Simulation summary

formula, space group, theory, remark, G/A (ballistic) across (111) [×10¹⁵ S/m²], average Sharvin conductance per unit area over all plane orientations [×10¹⁵ S/m²]
Sn4Ni3, C2/m, HSE06, not checked against measurements, 0.579, 0.538